1. Zr2AuGa (Pmmm, #47): HSE06 frequency of the lowest Γ-point optical mode (negative values denote imaginary frequencies) 97.84 cm^-1
2. orthorhombic cesium lead tribromide: PBEsol direction-averaged optical dielectric constant 4.086, orientationally averaged refractive index in the long-wavelength limit 2.021
3. Rh2GaSi2 (C2/m, #12): PBEsol volume per atom 14.5 Å³/atom
4. InGa3Te2S2 (P3m1), +2.25% shear strain between [1-100] and [11-20]: rVV10 strain energy 0.873 meV/atom, shear stress component 0.488 GPa
5. ordered Sr0.5Ca0.5Te (R3m, #160): r2SCAN ρ_calc 4.488 g/cm³, average distance from each atom to its closest neighbor 3.242 angstrom, lattice parameter along the a axis 4.547 angstrom, cell length c 23.73 angstrom, shortest Ca–X distance (X any atom) 3.196 angstrom
6. K2InCoO4 (Cm): HSE06 mean bond length between the In site and its 4 nearest neighbours 2.059 angstrom
7. TiPdCu2 (Pmmn, #59), on the lattice of TiPdAu2: SCAN DOS within ~0.2 eV of EF 0.657 states/eV per atom
8. Be3ZnSe4 (P-43m, #215), at 12 GPa: DD-r2SCANH calculated VBM–CBM gap 3.73 eV
9. CsVSSe2 (P-1): r2SCAN volume per atom 30.0 Å³/atom
10. ordered Zr1.5Ti0.5Pd (Amm2, #38): LDA (remark: doubtful: it includes the strain energy of another functional's geometry) mixing energy relative to Zr2Pd and Ti2Pd in the I4/mmm structure 26.48 meV/atom
11. Ti2N2O (I4/mmm): vdW-DF3-opt1 bulk modulus 179 GPa
12. Nb4CuGa (I422): SCAN+rVV10 calculated VBM–CBM gap 0.00 eV
13. Y2NiMg (P4/mmm): HSE06 DOS within ~0.2 eV of EF 0.569 states/eV per atom
14. SrCO3 (strontium carbonate) (R3m, #160), -2.25% biaxial strain in the (11-20) plane, other dimensions held: MS0 calculated minimum direct band gap 5.453 eV
15. Be2SnSiP4 (I-4, #82): PBEsol E_f -0.30 eV atom⁻¹
16. Li2BeSi (F-43m): SCAN hole conductivity effective mass (directional harmonic mean) 0.125 m₀